DFT results

solid Nb(C5H15N2Si)2(NHtBu)(NtBu) (C5H15N2Si has SMILES CN(C)[N-][Si](C)(C)C), ordered representation of a disordered molecular crystal, in space group P21/c, primitive cell containing 4 formula units by PBE0-D4//rev-vdW-DF2 (remark: the same calculation in rev-vdW-DF2 missed its lab check on differences between like compounds) => magnitude of the static lattice energy (vibrations neglected) 107.8 kJ/mol, ΔH<sub>sub</sub>(298 K) estimated as ΔE<sub>static</sub> − 2RT 102.9 kJ/mol, D4 dispersion contribution to the static sublimation energy 130.8 kJ/mol
BaAl<sub>2</sub>Si<sub>2</sub> in I4/mmm, no. 139, at the r2SCAN equilibrium geometry by DFT-PBEsol => resistivity–mean free path product for transport along a, constant-λ approximation 30.5 ×10⁻¹⁶ Ω m², ρ₀λ product along c (constant mean free path approximation) 34.9 ×10⁻¹⁶ Ω m², ρ<sub>0λ</sub> from the directionally averaged conductivity in the constant-mean-free-path approximation 31.8 ×10⁻¹⁶ Ω m²
oxygen vacancy in amorphous InGaZnO<sub>4</sub> (cooling rate 270 K/ps), Δμ = 0 relative to ½O<sub>2</sub>, E<sub>F</sub> = CBM, sample 8 with 168 atoms by DFT-HSE06 (remark: a learned potential made the glass; not checked against measurements; corrected for the glass's own relaxation) => sum of the lowest formation energy and the long-range migration barrier, charge +2 3.63 eV
gaseous ZrBr⁻, triplet, anion of: zirconium monobromide by ωB97M-V//ωB97X-D3(BJ) (remark: the singlet is spin-contaminated, so the true gap is probably about twice this) => relative electronic energy of the singlet (triplet = 0) 0.29 eV
Al<sub>2</sub>O<sub>3</sub>/SiO<sub>2</sub> bilayer on (001) silicon, Al atom (bonded to 4 O at 1.74 to 1.79 Å; 4.3 Å into the amorphous Al2O3 from the SiO2/Al2O3 interface nearest the channel's upper face) in a stack by PBEsol ΔSCF on HSE06 geometries (remark: atoms' shifts narrowly missed their lab check; one small model of the interface; a final state kept from drawing electrons into an empty level; the frozen core made Al's shifts 12% off in test molecules) => ΔBE(Al 2p) vs. the amorphous Al<sub>2</sub>O<sub>3</sub> interior mean -0.07 eV, initial-state ΔBE(Al 2p) vs. mean line in the a-Al<sub>2</sub>O<sub>3</sub> interior -0.08 eV, final-state term of ΔE<sub>B</sub>(Al 2p) relative to the mean line inside the a-Al<sub>2</sub>O<sub>3</sub> 0.01 eV
slab model of the monoclinic Hf<sub>0.5</sub>Zr<sub>0.5</sub>O<sub>2</sub> (-101) surface (P21/c, free-standing, 10 cation layers), Hf and Zr ordered on alternating planes, unpassivated by one-shot HSE06 on r2SCAN+rVV10 orbitals and geometries (remark: not checked against measurements) => surface energy γ (mean of both faces) 1.40 J/m2, energy with respect to the bulk monoclinic (P21/c) phase 306.7 meV per cation
the gas-phase reaction Nb(NtBu)(NEtMe)3 → Nb(NtBu)(NEtMe)2 + NEtMe by r2SCAN-D4//PBE0-D3(BJ) (remark: not checked against measurements) => bond dissociation enthalpy at 298 K 327.2 kJ/mol
layer of H adatoms on the (111) surface of Mo, slab area 1.2 × 10⁻¹⁴ cm² per cell by rev-vdW-DF2 => ΔE<sub>f</sub> per adsorbate at 0.8 nm^-2 vs. H<sub>2</sub>(g), mean -0.56 eV, ΔE<sub>f</sub> per adsorbate at 2.5 nm^-2 vs. H<sub>2</sub>(g), mean -0.59 eV, ΔE<sub>f</sub> per adsorbate at 5.8 nm^-2 vs. H<sub>2</sub>(g), mean -0.60 eV, ΔE<sub>f</sub> per adsorbate at 8.3 nm^-2 vs. H<sub>2</sub>(g), mean -0.57 eV, ΔE<sub>f</sub> per adsorbate at 11.6 nm^-2 vs. H<sub>2</sub>(g), mean -0.54 eV, ΔE<sub>f</sub> per adsorbate at 14.1 nm^-2 vs. H<sub>2</sub>(g), mean -0.51 eV
hydrogen interstitial defect in a-In-Zn-O, In/Zn = 1/1, 162-atom cell, configuration 5 by DD-PBE0 + transition-state theory with r2SCAN prefactors (remark: a learned potential made the glass; the activation energy is too high, to judge by measurements) => E<sub>a</sub> of defect diffusion in charge state +1, 100–400 °C 1.35 eV, log10 of the pre-exponential factor of the diffusion coefficient in cm²/s, q = +1, from 100 to 400 °C -0.8
AlH2Cp adsorbed on Al/Ni-terminated NiAl(110) by detailed balance with unit sticking on RPBE//rev-vdW-DF2 (remark: the same calculation in rev-vdW-DF2 missed its lab check on binding energies; some starts fell apart, so it may be short-lived) => log10 of the rate constant for desorption in s⁻¹ at 200 °C 3.7, log10 of the rate constant for desorption in s⁻¹ at 300 °C 6.0, log10 of the rate constant for desorption in s⁻¹ at 400 °C 7.5
Mo2N in I41/amd, Co migration by the vacancy mechanism, on Mo's site, paired with a vacancy of Mo by DFT-r2SCAN => Bader charge on Co in the most stable configuration 0.41 e, local magnetic moment on Co in the most stable configuration 1.61 Bohr magnetons, relaxation volume in the lowest-energy state -5.0 Å^3, shortest Co-N distance in the lowest-energy state 2.04 Å, shortest Co-Mo distance in the lowest-energy state 2.61 Å
cyclo[CH(SiCl)CHCHCHCH] adsorbed on Si-terminated C49-TiSi2(021) (axes a < c < b) by optB88-vdW//rev-vdW-DF2 (remark: the same calculation in rev-vdW-DF2 missed its lab check) => formation energy with HCl(g), SiH<sub>4</sub>(g), CH<sub>4</sub>(g) and H<sub>2</sub>(g) as reference species 3.82 eV
rutile TiO2 with 4 interstitial H and 1 Ti vacancy in 8 formula units, lowest arrangement found, stress-free, space group P1, the ideal rutile cell's axes a ≤ b, single domain at 0 K and fixed strain by r2SCAN+rVV10 with PBEsol's Born charges and ε∞ (remark: this method missed its lab check; undoped rutile TiO2 comes out much too soft) => differential permittivity along b averaged over fields from −1 to +1 MV/cm 82.7, induced polarization along b at 1 MV/cm (stiffer sense) 6.30 μC cm⁻², dielectric energy density at 1 MV/cm applied in the less easily polarised sense of the b axis 3.01 J/cm³, induced dipole moment per unit volume at 1 MV/cm along the dielectrically softer sense of b 8.17 μC cm⁻², dielectric energy density at 1 MV/cm applied in the more easily polarised sense of the b axis 4.21 J/cm³
gas-phase dissociative ionization e⁻ + MoCl2(OEt) → MoCl(OEt)⁺ + Cl + 2 e⁻ by CCSD(T)//ωB97X-D3(BJ) (remark: not checked against measurements) => thermochemical reaction threshold ΔE(0 K) 11.45 eV
MeCHO adsorbed on amorphous Al2O3 with 7.2 OH per nm², non-dissociative adsorption, θ = 0.90 nm⁻² by r2SCAN+rVV10 (remark: not checked against measurements; one small patch, and a learned potential made the glass; the surface is metastable, as it has a lower form; at best metastable, as a reacted form is lower in r2SCAN+rVV10) => energy of adsorption, negative when adsorption is favorable -1.08 eV
cubic indium oxide, substitutional Na impurity at the In site, charge -1, spin 1/2, on the In site with 6 O at a mean 2.18 Å, about C1 symmetry, nucleus: Na with 6 O at 2.29 to 2.48 Å, part of the defect, 2.48 Å from the atom with the most spin by DFT-HSE06 (remark: this charge is never the stable one; the isotropic part lacks core polarization) => ²³Na Fermi contact term -3.50 MHz, ²³Na axial hyperfine parameter b (with A∥ = a + 2b) 1.74 MHz
interstitially incorporated N<sub>2</sub> molecule in amorphous indium-zinc oxide (In:Zn molar ratio of 5:1), ε<sub>F</sub> at the CBM, chemical potential taken from N<sub>2</sub> gas by HSE06 (relaxed in HSE06) (remark: a learned potential made the glass; not checked against measurements; without dispersion) => formation energy SD over void-adjacent sites (net charge 0) 0.37 eV
surface step CH<sub>3</sub>CHC(O)CCHCHC* + O* → CH<sub>3</sub>CC(O)CCHCHC* + OH* on the (111) face of iridium by rev-vdW-DF2 (remark: not checked against measurements) => reaction energy for separately adsorbed reactants and products 0.17 eV
hydroxylated (-111) surface of monoclinic HfO<sub>2</sub> with terminal and bridging OH coverages of 2.3 and 2.3 nm⁻², respectively, reaction O-H* + HfCl4 → O-HfCl3* + HCl, 1.31 nm² of surface per supercell by r2SCAN+rVV10 (remark: not checked against measurements) => energy change of reaction from isolated reactants to adsorbed products -2.49 eV, overall energy change of reaction from isolated reactants to isolated products -1.77 eV, ΔE<sub>des</sub> (gaseous product) 0.72 eV
gaseous GeEt4, name: tetraethylgermane by B2GP-PLYP-D3(BJ)//ωB97X-D3(BJ) (remark: not checked against measurements) => vertical IE 9.21 eV, adiabatic ionisation energy 8.31 eV
O-site Cl dopant in amorphous InGaZnO (In/Ga/Zn = 1/4/1), parent site O, CN = 3: Ga (1.82 Å), Zn (1.96 Å), In (2.08 Å) by DFT-r2SCAN (remark: a learned potential made the glass; not checked against measurements; one site in one model; includes a lasting rearrangement of the glass) => transition level ε(+/-) measured down from the CBM -0.59 eV
dissociation of adsorbed CN into C* and N* on Ru(0001) by rev-vdW-DF2 (remark: the barrier may be too low, as DFT didn't follow the whole path) => C-N separation at the saddle point for the dissociating bond 1.90 Å, magnitude of the TS imaginary frequency with the slab atoms held fixed 304 1/cm, Bader charge on the adsorbate in the transition state (net) -1.17 e, ΔE<sub>ZPE</sub>‡ for the forward reaction -0.06 eV
surface reaction NH<sub>3</sub>* + O* → NH<sub>2</sub>* + OH* on the Al-terminated (001) surface of θ-CuAl<sub>2</sub> by optB88-vdW//rev-vdW-DF2 (remark: the same calculation in rev-vdW-DF2 missed its lab check) => E<sub>act</sub> vs. separately adsorbed reactants 1.00 eV
pseudomorphic Fe film on the bare MgO(100) surface, 2-monolayer film by r2SCAN+rVV10 => electron work function 3.59 eV, nearest-neighbour distance between first-layer atoms and substrate O atoms 2.08 Å, q<sub>Bader</sub> per atom (first layer) -0.01 e, magnitude of the Hirshfeld spin moment per top-layer atom 3.01 Bohr magnetons, d-band center (ε<sub>d</sub>) of the topmost layer relative to E<sub>F</sub> -1.21 eV
diamond cubic silicon, W interstitial, charge +1, spin 1/2, about C3v symmetry, nucleus: Si with 4 Si at 2.34 to 2.38 Å and 1 W at 2.50 Å, 2.5 Å from the atom with the most spin by DFT-HSE06 (remark: sensitive to the k-mesh; rough, as it's sensitive to the k-mesh; the isotropic part lacks core polarization) => eigenvalue of A(²⁹Si) closest to zero 44.8 MHz, middle principal silicon-29 HFC value by magnitude 47.4 MHz, largest-magnitude principal value of the ²⁹Si hyperfine tensor 47.4 MHz
Gd-doped wurtzite Ga<sub>0.75</sub>Sc<sub>0.25</sub>N with Gd on 8.33% of cation sites, fully relaxed, single Ga<sub>32</sub>Sc<sub>12</sub>Gd<sub>4</sub>N<sub>48</sub> SQS by DFT-HSE06 (remark: the same calculation in r2SCAN+rVV10 missed its lab check) => high-frequency dielectric constant perpendicular to the c axis 5.48, high-frequency relative permittivity ε<sub>∞</sub> along c 5.59
borophosphosilicate glass with three B and two P to 14 Si (modelled as Si28B6P4O75), reaction P=O + H2O → P(OH)-OH of one molecule with one P=O bond, at one 1.45 Å bond picked as typical, with the attacked P bonded to O at 1.45, O at 1.57, O at 1.57 and O at 1.58 Å, and the double bond's O to P at 1.45 Å, the 2nd of 2 such by rev-vdW-DF2 on r2SCAN+rVV10 geometries (remark: not checked against measurements; the glass is a bond-switching model) => pre-reactive complex energy relative to the separated reactants (free molecule and empty glass) -0.71 eV
pseudomorphic Re on Cu(100) by r2SCAN+rVV10 => equi-biaxial in-plane strain referenced to volume-matched fcc (100) (positive = tensile) -8.2 %
monoclinic zirconia, N interstitial, dopant-favourable growth limit, μ_N − μ_N(elemental) = -1.03 eV by r2SCAN with HSE06 band edges (remark: a lower state may be missing; the guest may have taken a host atom's site; not checked against measurements) => formation energy in the -3 charge state with the Fermi level at the valence band maximum 15.20 eV
MgO:Ca (rock salt, 2 Ca_Mg in 16 f.u.), one quasi-random cell, stress-free, space group Fmmm, pseudocubic axes a ≤ b ≤ c, single domain at 0 K and fixed strain by DFT-PBEsol (remark: not checked against measurements; r2SCAN+rVV10 misses the rise in permittivity seen in real (Be,Mg)O films) => dielectric constant along c between fields of ±1 MV/cm 12.2, P<sub>c</sub>(E<sub>c</sub> = 1 MV/cm) − P<sub>c</sub>(0) for a field along c 0.99 μC cm⁻², stored energy density U under an electric field of 1 MV/cm along c 0.50 J/cm³
amorphous SiO2 with 4.1 OH per nm², reaction O-H* + O-Si(SiCl3)Cl2* → (O)2Si(SiCl3)Cl* + HCl (later ligand exchange; following O-H* + Si2Cl6 → O-Si(SiCl3)Cl2* + HCl; the grafted Si is bonded to one O of the surface; SiCl3 = trichlorosilyl), 1.45 nm² cell by HSE06-D3(BJ)//r2SCAN+rVV10 (remark: not checked against measurements; one patch of a glass that a learned potential made) => best-site reaction energy, products separated 0.97 eV
SiH3(NEt2) adsorbed on bare NiSi(010), in the setting Pnma, whose b is the shortest axis, non-dissociative adsorption, θ = 0.89 nm⁻² by r2SCAN+rVV10 (remark: the thin slab distorts; the surface is metastable, as it has a lower form) => shortest bond from adsorbate Si to surface Ni 2.21 Å, shortest bond from adsorbate N to surface Si 1.97 Å, shortest bond from adsorbate H to surface Ni 1.58 Å, largest change in Si–H bond distance upon adsorption 0.226 Å, largest change in Si–N bond distance upon adsorption 0.158 Å, largest change in C–N bond distance upon adsorption 0.046 Å